Computed values

compound; system; method; remark; result
H-terminated Si(001)-(2×1) with rebonded SB steps; reaction H* + H* → H2(g) (recombinative desorption) at two neighbouring rebonded atoms at a step's foot (Ge-H and Ge-H), 4.73 nm² supercell; rev-vdW-DF2//r2SCAN+rVV10; "not checked against measurements; its electronic state is in doubt"; "reaction energy (to the adsorbed products, before desorption) 1.37 eV; desorption energy of the gaseous product 0.13 eV"
SiCl3F_ad → SiCl3_ad + F_ad on TiSi2(021) (C49 phase, Si termination, axes b > c > a); -; RPBE//rev-vdW-DF2; not checked against measurements; reaction energy (each species adsorbed separately) -0.12 eV
reaction Sc(Cp)* + H* → Sc* + CpH* on Sc/Si-terminated ScSi(010) (axes c < a < b); -; optB88-vdW//rev-vdW-DF2; "this method puts whole depositions too far uphill; the program warned about an electronic state"; reaction energy (each species adsorbed separately) 1.81 eV
elementary step C2H5* → CH3* + CH2* on Al3Sc(111) with mixed Al/Sc termination; -; optB88-vdW//rev-vdW-DF2; not checked against measurements; reaction energy (each species adsorbed separately) -0.30 eV
Al(N(CH3)2)3Br* → Al(N(CH3)2)2Br* + N(CH3)2* on the Al-terminated Al3Ta(110) surface; -; optB88-vdW//rev-vdW-DF2; this method puts whole depositions too far uphill; reaction energy (each species adsorbed separately) -0.97 eV
surface reaction HN(CH3)2_ads → CH3NHCH2_ads + H_ads on single-crystal Rh(111); -; optB88-vdW//rev-vdW-DF2; not checked against measurements; reaction energy (each species adsorbed separately) -0.07 eV
elementary step CH2OH* → CH2* + OH* on RhAl(110) with mixed Al/Rh termination; -; r2SCAN+rVV10//rev-vdW-DF2; not checked against measurements; reaction energy (each species adsorbed separately) -0.45 eV
reaction (Cp)* → cyclo[CCHCHCHCH]* + H* on Al-terminated θ-CuAl2(001); -; optB88-vdW//rev-vdW-DF2; not checked against measurements; reaction energy (each species adsorbed separately) -0.06 eV
adsorbed HBr + adsorbed O → adsorbed OH + adsorbed Br over W(110); -; rev-vdW-DF2; not checked against measurements; reaction energy (each species adsorbed separately) -1.22 eV
Al(CH3)3Cl_ads + MoCl4_ads → Al(CH3)2Cl_ads + Mo(CH3)Cl4_ads over Mo(321); -; rev-vdW-DF2; this method puts whole depositions too far uphill; reaction energy (each species adsorbed separately) -0.29 eV
BPSG with an atomic ratio B:P:Si = 3:2:14 (modeled as Si28B6P4O75); reaction Si-O + HF → Si-F + H-O of one molecule with one Si-O bond, mean value for 3 representative bonds; rev-vdW-DF2 on r2SCAN+rVV10 geometries; "the same calculation in r2SCAN+rVV10 missed its lab check on reaction energies; the glass is a bond-switching model"; reaction energy (from the free gas and the empty glass, negative if favourable) 0.04 eV
methylated amorphous SiO2 (a model of SiOCH), with 2.8 Si-CH3 and 1.4 OH per nm²; reaction O-H* + AlHMe2 → O-AlMe2* + H2 (AlHMe2 = hydridodimethylaluminium), 1.45 nm² cell; HSE06-D3(BJ)//r2SCAN+rVV10; "not checked against measurements; one patch of a glass that a learned potential made; the slab may have a lower form"; "reaction energy (from the separated reactants to the adsorbed products) -1.98 eV; reaction energy (from the separated reactants to the separated products) -1.87 eV; desorption energy of the gaseous product 0.11 eV"
reaction Ru(cymene)* + O* → Ru(cyclo[C(CH(CH3)2)CHCHC(CH2)CHCH])* + OH* on Ru(0001); cymene: p-cymene; r2SCAN+rVV10//rev-vdW-DF2; this method puts whole depositions too far uphill; reaction energy (each species adsorbed separately) 0.16 eV
dissociation of adsorbed Ni(CO)4 into adsorbed Ni(CO)3 and CO on Ni/Si-terminated NiSi(010) (lattice parameters b < a < c); -; r2SCAN+rVV10//rev-vdW-DF2; this method puts whole depositions too far uphill; reaction energy (each species adsorbed separately) -0.78 eV
CH2NH2* → CH2* + NH2* on Si-terminated PtSi(011) (b < a < c); -; optB88-vdW//rev-vdW-DF2; not checked against measurements; reaction energy (each species adsorbed separately) -0.42 eV
Ir(CH3)(CO)3* + H* -> Ir(CO)3* + CH4* on Al/Ir-terminated IrAl (110); -; optB88-vdW//rev-vdW-DF2; this method puts whole depositions too far uphill; reaction energy (each species adsorbed separately) -0.16 eV
Si32C16O48H32 supercell representing OSG (SiCOH) with one CH2 bridge per three oxygen bridges; reaction Si-C + HCl → Si-Cl + H-C of one molecule with one Si-C bond, single typical site: bond length 1.84 Å, Si under attack with 3 O and 1 C neighbors, departing C with 2 H and 2 Si neighbors and angles to the bond of 105°, 106° and 132°; rev-vdW-DF2 on r2SCAN+rVV10 geometries; "the same calculation in r2SCAN+rVV10 missed its lab check on reaction energies; the glass is a bond-switching model"; reaction energy (from the free gas and the empty glass, negative if favourable) 0.62 eV
TiN (100), bare; "reaction RuCp2 → C10H9Ru* + H* (by C-H scission, on the surface's metal atoms; RuCp2 = bis(cyclopentadienyl)ruthenium) at a full inhibitor layer of bis(dimethylamino)dimethylsilane (bound by SiMe2(NMe2)2 → SiC4H12N* + C2H6N*; 1.1 per nm²), less one molecule per cell,, surface cell area 1.78 nm²"; r2SCAN+rVV10; "not checked against measurements; other bonds change too"; reaction energy (from the separated reactants to the adsorbed products) -0.16 eV
splitting of chemisorbed Co(CH2CHCH2) into a cobalt adatom and adsorbed CH2CHCH2 on Co(0001); -; optB88-vdW//rev-vdW-DF2; this method puts whole depositions too far uphill; reaction energy (each species adsorbed separately) -0.12 eV
reaction Mo(Cp)* → Mo* + (Cp)* on Si-terminated Mo3Si(110); -; optB88-vdW//rev-vdW-DF2; this method puts whole depositions too far uphill; reaction energy (each species adsorbed separately) 2.08 eV
AlN(10-10) with NH2 and H coadsorbed on all surface Al and N sites, respectively (one per site); "reaction N-AlMe2* + H → N-AlMe(CH2)* + H2 (hydrogen abstraction by a radical; following N-H* + AlMe3 → N-AlMe2* + CH4; the grafted Al is bonded to one N and one NH2 of the surface), cell area 0.93 nm²"; RPBE//r2SCAN+rVV10; not checked against measurements; "reaction energy (from the separated reactants to the separated products) -0.35 eV; reaction energy (from the separated reactants to the adsorbed products, before desorption) -0.33 eV; desorption energy of the gaseous product -0.02 eV"
scission of CH3NHC* into CH2NHC* and H* on the (100) face of the δ phase of Ni2Si terminated by Ni (axes b < a < c); -; r2SCAN+rVV10//rev-vdW-DF2; not checked against measurements; reaction energy (each species adsorbed separately) 0.57 eV
amorphous Ta2O5 with 4.7 OH per nm²; "reaction [C6H6N]* + HfCl4 → Cl* + [C6H6N]HfCl3 at a full inhibitor layer of aniline (bound by aniline + OH* → C6H6N* + H2O; 3.9 per nm²), less one molecule per cell,, 1.27 nm² cell"; ωB97M-V//r2SCAN+rVV10; "not checked against measurements; one patch of a glass that a learned potential made; the slab has a lower form"; reaction energy (from the separated reactants to the separated products) 0.82 eV
dissociation of adsorbed MoF4 into MoF3* and F* on Si-terminated t-MoSi2(112) (tetragonal); -; optB88-vdW//rev-vdW-DF2; this method puts whole depositions too far uphill; reaction energy (each species adsorbed separately) -1.03 eV